Simulation summary

Q: What does DFT-r2SCAN give for Mn5Ni7Cu4Ge4 (C2, no. 5)?
A: The magnetic moment per atom is 1.08 μB/atom.

Q: What does r2SCAN+rVV10 give for β-SrBr2 (Fm-3m)?
A: The magnetic moment per atom is 0.00 μB/atom.

Q: What does DFT-r2SCAN give for α-lithium nitridovanadate?
A: The magnetic moment per atom is 0.00 μB/atom.

Task: estimate the DFT-r2SCAN result for Ba4P2O (I4/mmm, no. 139).
Answer: magnetic moment per atom 0.00 μB/atom

Q: What does r2SCAN+rVV10 give for silver orthovanadate (R3m, no. 160)?
A: The magnetic moment per atom is 0.00 μB/atom.

Q: What does DFT-r2SCAN give for RbNiMn2O6 (Cm, no. 8)?
A: The magnetic moment per atom is 0.00 μB/atom.

Q: What does DFT-HSE06 give for KYW2O8 (P4/nnc)?
A: The magnetic moment per atom is 0.00 μB/atom.

Task: estimate the DFT-HSE06 result for γ-tellurium dioxide.
Answer: magnetic moment per atom 0.00 μB/atom

Q: What does DFT-PBE give for KV2O4 (P21/m, no. 11)?
A: The magnetic moment per atom is 0.43 μB/atom.

Task: estimate the DFT-r2SCAN result for Li2PbO2 (Pmn21).
Answer: magnetic moment per atom 0.00 μB/atom

Q: What does DFT-r2SCAN give for NaSrZn2Ge2 (P-3m1, no. 164)?
A: The magnetic moment per atom is 0.04 μB/atom.

Q: What does DFT-r2SCAN give for Fe(OH)2F (Cm, no. 8)?
A: The magnetic moment per atom is 0.00 μB/atom.

Task: estimate the DFT-PBE result for TiB (Pnma).
Answer: magnetic moment per atom 0.00 μB/atom

Q: What does DFT-PBE give for KTaSe3 (P63mc, no. 186)?
A: The magnetic moment per atom is 0.00 μB/atom.

Q: What does r2SCAN+U give for MgNiSi2O6 (C2/c, no. 15)?
A: The magnetic moment per atom is 0.00 μB/atom.

Task: estimate the r2SCAN+U result for Cs2NiI4 (I4/mmm, no. 139).
Answer: magnetic moment per atom 0.00 μB/atom

Task: estimate the DFT-r2SCAN result for Eu2HF3 (P4/nmm) (remark: the magnetic order is undecided).
Answer: magnetic moment per atom 2.33 μB/atom

Task: estimate the r2SCAN+rVV10 result for TiFeRu4Sn2 (I41/amd, no. 141).
Answer: magnetic moment per atom 0.52 μB/atom

Q: What does DFT-r2SCAN give for TlBI4 (I-42m, no. 121)?
A: The magnetic moment per atom is 0.00 μB/atom.

Q: What does DFT-r2SCAN give for ScW8N (P4/nmm, no. 129)?
A: The magnetic moment per atom is 0.00 μB/atom.

Task: estimate the r2SCAN+U result for CaMn3O6 (R3, no. 146).
Answer: magnetic moment per atom 0.50 μB/atom

Task: estimate the DFT-r2SCAN result for CaAlSi (P-6m2, no. 187).
Answer: magnetic moment per atom 0.00 μB/atom

Q: What does r2SCAN+rVV10 give for NbSe2Cl2 (P-1, no. 2)?
A: The magnetic moment per atom is 0.00 μB/atom.

Q: What does DFT (LDA) give for Ac2HAsO2 (Imm2)?
A: The magnetic moment per atom is 0.00 μB/atom.